With GGA-PBE, we obtain for CuPt2FeO4 [C2/m, monoclinic] a density of states within about 0.2 eV of the Fermi level of 0.644 states/eV per atom, a spin polarisation near the Fermi level of -18.22 % and a largest spin moment on one atom of 1.378 μB.

Calculations on CsKCr4As4 [C2/m] (at 3 GPa) with LDA yield a density of states within about 0.2 eV of the Fermi level of 0.314 states/eV per atom.

Calculations on zinc-blende tungsten mononitride with revPBE yield a density of states within about 0.2 eV of the Fermi level of 0.927 states/eV per atom and a mean Fermi velocity of 4.648 10⁵ m/s.

With optB88-vdW, we obtain for Pt2BeSi [Fm-3m, cubic] (cell parameters taken from Pt2BeGa) a density of states within about 0.2 eV of the Fermi level of 0.460 states/eV per atom and a mean Fermi velocity of 6.983 10⁵ m/s.